Computed values

## Ga5ZnCu9Y3 (space group No. 12), dopants on nearby sites
DFT-PBEsol results
N(E) within ~0.4 eV of EF: 0.482 states/eV per atom
energy of the pair relative to the two isolated defects: 0.035 eV

## Sr2Au3Ga (space group Pmm2)
HSE12s results
N(E) within ~0.4 eV of EF: 0.466 states/eV per atom

## moncheite (platinum ditelluride), Ag_Pt, substitution level 1/9
MVS results
N(E) within ~0.4 eV of EF: 0.323 states/eV per atom

## PtMoHf2Si2 (space group No. 31), Zr_Hf (9-fold site), substitution level 1/8
OFR2 results
N(E) within ~0.4 eV of EF: 0.547 states/eV per atom

## L12 Ni3Ge
optB88-vdW results
N(E) within ~0.4 eV of EF: 0.674 states/eV per atom

## Ag2Au7 (space group No. 162), Ar_i (q = 0), supercell size: 27 atoms
r²SCAN+SOC results
remark: doubtful
N(E) within ~0.4 eV of EF: 0.289 states/eV per atom

## PtRhFe4 (space group No. 216), O_i (q = 0), supercell size: 24 atoms
DFT-r2SCAN results
N(E) within ~0.4 eV of EF: 0.597 states/eV per atom
spin polarization near EF: -43.10 %
net μ_spin per cell: 50.2 Bohr magnetons
maximum site-projected spin moment: 3.023 Bohr magnetons

## PbSnAl2Ti12 (space group No. 156)
optB88-vdW results
N(E) within ~0.4 eV of EF: 1.155 states/eV per atom

## Ba2Cu2S3O (space group Fmmm)
HSE12s results
N(E) within ~0.4 eV of EF: 0.257 states/eV per atom
highest phonon frequency at q = 0 for the cell used in the calculation: 395.4 cm⁻¹

## Al5NiCoRu3 (space group No. 99)
DFT-PBEsol results
N(E) within ~0.4 eV of EF: 0.580 states/eV per atom

## Sc5Se4 (space group No. 87), Br_Se, substitution level 1/12
r²SCAN+SOC results
N(E) within ~0.4 eV of EF: 0.813 states/eV per atom

## Nb2Cr3Si (space group P63/mmc), neutral Cr-on-Nb antisite, 36-atom cell
DFT-HSE06 results
N(E) within ~0.4 eV of EF: 0.354 states/eV per atom

## Zn2AgSc (space group No. 225), Lu_Sc, substitution level 1/8
r²SCAN+SOC results
N(E) within ~0.4 eV of EF: 0.352 states/eV per atom

## FeSc2S4 (space group No. 141), Va_Sc (q = 0), supercell size: 28 atoms
DFT-PBEsol results
N(E) within ~0.4 eV of EF: 0.499 states/eV per atom
spin polarization near EF: -72.73 %
net μ_spin per cell: 18.87 Bohr magnetons
maximum site-projected spin moment: 3.384 Bohr magnetons

## ordered Zr0.75Ti0.25As (space group No. 156), Va_Zr (q = 0) (site 2 of 3), supercell size: 32 atoms
DFT-PBEsol results
N(E) within ~0.4 eV of EF: 0.437 states/eV per atom

## SrRhGeSi2 (space group I4mm), neutral Ge vacancy, 25-atom cell
MGGAC results
N(E) within ~0.4 eV of EF: 0.377 states/eV per atom

## SrMg2Rh (space group R3m), Ca substituting for Mg (site 1 of 2), 1 in 16
r²SCAN+SOC results
N(E) within ~0.4 eV of EF: 0.480 states/eV per atom

## SrGaSi (space group P-6m2)
r²SCAN+SOC results
N(E) within ~0.4 eV of EF: 0.330 states/eV per atom

## Ga5CoSr (space group No. 123), Al_Ga (12-fold site), substitution level 1/20
DFT-PBEsol results
N(E) within ~0.4 eV of EF: 0.421 states/eV per atom

## Au2Nb3 (space group No. 139), Y_Au, substitution level 1/10
DFT-r2SCAN results
N(E) within ~0.4 eV of EF: 0.672 states/eV per atom

## HfTi7C4N4 (space group R3m)
r²SCAN+rVV10 results
N(E) within ~0.4 eV of EF: 0.283 states/eV per atom

## In3NSb2 (space group No. 119), Va_In (q = 0) (next to 4 Sb), supercell size: 30 atoms
DFT-PBEsol results
N(E) within ~0.4 eV of EF: 0.311 states/eV per atom

## Heusler SnCo2Mn, Rh_Co, substitution level 1/16
DFT-PBEsol results
N(E) within ~0.4 eV of EF: 0.442 states/eV per atom
net μ_spin per cell: 40.15 Bohr magnetons
maximum site-projected spin moment: 3.183 Bohr magnetons

## AuRhHf4 (space group No. 123)
HISS results
N(E) within ~0.4 eV of EF: 0.394 states/eV per atom